Task: estimate the DFT (PBEsol) result for LiCoNbO₄ (P4₃22) (remark: doubtful).
Answer: largest atomic spin magnetic moment 2.440 μB

Task: estimate the PET-OMAD-S (machine-learned potential) result for ordered Ta₂W₀.₅Mo₀.₅C₃ (P3m1).
Answer: heat of formation -0.41 eV per atom